First-principles data

Calculations on I trapped at a vacancy of Co in CoSi [P213] with r2SCAN+rVV10 on rescaled r2SCAN geometries (remark: not checked against measurements; the small cell strains the interstitial, raising its energy) yield a log₁₀(N$_{vac}$/N$_{host}$) for a trapped I fraction of 0.5 at T = 100 °C of -49.4, a log₁₀(N$_{vac}$/N$_{host}$) for a trapped I fraction of 0.5 at T = 400 °C of -27.3 and a log₁₀(N$_{vac}$/N$_{host}$) for a trapped I fraction of 0.5 at T = 800 °C of -17.0.
With RPBE on rescaled r2SCAN geometries, we obtain for I trapped at a vacancy of Ru in RuAl [Pm-3m] (remark: not checked against measurements; the lowest interstitial has a host atom off its site, which may take a high barrier to reach; the small cell strains the interstitial, raising its energy) a log₁₀(N$_{vac}$/N$_{host}$) for a trapped I fraction of 0.5 at T = 100 °C of -77.6, a log₁₀(N$_{vac}$/N$_{host}$) for a trapped I fraction of 0.5 at T = 400 °C of -43.0 and a log₁₀(N$_{vac}$/N$_{host}$) for a trapped I fraction of 0.5 at T = 800 °C of -27.0.